First-principles data

We ran r²SCAN on triclinic CsGeSeS<sub>2</sub> (P1) and found that its mean electronic dielectric constant ε<sub>∞</sub> is 4.054 and its long-wavelength index of refraction (isotropic average) is 2.014.

When trigonal Hg<sub>4</sub>SiGe<sub>3</sub>Te<sub>4</sub> (P3m1) (-0.75% biaxial strain in the (0001) plane) is calculated with r2SCAN+SOC, the N(E) within ~0.4 eV of E<sub>F</sub> is 0.242 states/eV per atom, the E(ε) − E(0) is 0.428 meV atom⁻¹ and the mean biaxial stress (tension positive) is -0.224 GPa.